First-principles data

1. monoclinic Ga₂TiO₅ [P2₁/c], (104̄)-oriented surface: r²SCAN surface energy 0.98 J/m²
2. TiSb2 [I4/mcm], (101) surface: r²SCAN+rVV10 work function 4.37 eV
3. orthorhombic Pt₅Sb₃ [Pbam]: r²SCAN formation energy -0.23 eV per atom
4. MgHg3S4 [P-43m]: DD-r²SCANH with spin-orbit coupling excess of the least direct gap over the band gap by DD-r2SCANH 0.00 eV
5. hexagonal RbNa₂Sc₂InO₆ [P6₃/mmc]: HSE06 calculated band gap 4.25 eV
6. Ti17Ru25Rh6Ge16 [I-43m]: r²SCAN shear modulus 93 GPa, Young's modulus 248 GPa
7. tetragonal dizirconium trioxide [P4₂/nmc]: r²SCAN volume 11.3 Å³ per atom
8. tetragonal Hf₂AuC [P4/nmm]: r²SCAN shear modulus 96 GPa, Young's modulus 244 GPa